First-principles data

Crystal	Space group	System	Theory	Average outward displacement of the defect's nearest neighbors [Å]	Displacement d_max of the most displaced host atom [Å]
Sr2AuAl7	P4mm, #99	V(Al) (q = 0) (site 4 of 5), periodic cell with 40 atoms	r2SCAN	-0.018	0.174
Cr3GaTiSe8	R3m, #160	V(Cr) (q = 0), periodic cell with 26 atoms	r2SCAN	0.014	0.219
La3Pd4	R-3	neutral Pd vacancy (site 1 of 3), 28-atom cell	r2SCAN	-0.002	0.092
Pb3Cd3S4Se2	Cm, #8	V(Pb) (q = 0) (site 1 of 3), periodic cell with 36 atoms	r2SCAN	0.019	0.667
LiScTi2O6	Pmc21, #26	Ti(Sc) (q = 0), periodic cell with 40 atoms	HSE06	-0.029	0.055
WCr2	Fd-3m, #227	V(W) (q = 0), periodic cell with 24 atoms	PBEsol	-0.038	0.051
TaTi5O12	C2/m	neutral Ti vacancy (site 1 of 3), 36-atom cell	r2SCAN	0.145	0.206
MoPt3	P4/mmm	neutral Pt vacancy (next to 12 Pt), 36-atom cell	r2SCAN	-0.039	0.071